## tetragonal MgRhIn₄ (space group I4/mcm)
r2SCAN+rVV10 results
magnetic moment: 0.00 μB/atom

## orthorhombic barium indium oxide
r²SCAN results
magnetic moment: 0.00 μB/atom